Compound; Space group; Case; Theory; E_form [eV]
Pb6S4SeTe; Cm; neutral Te-on-S antisite (site 2 of 4), 36-atom cell, from the pure elements; rVV10; 0.70